orthorhombic LiTiVO4 (space group Pmc21) by r2SCAN → volume 10.1 Å³/atom
BaAc2P2 (space group I4/mmm) by r2SCAN → net moment 0.00 μB/atom
orthorhombic germanium(II) chloride (space group Pnma) by rev-vdW-DF2 → density 3.19 g/cm³, energy above competing phases -74 meV/atom
NaMnF3 (space group Pnma) by r2SCAN → largest altermagnetic splitting 0.01 eV, mean altermagnetic splitting 0.002 eV, lead of the best altermagnetic order over the best other 37.4 meV per magnetic atom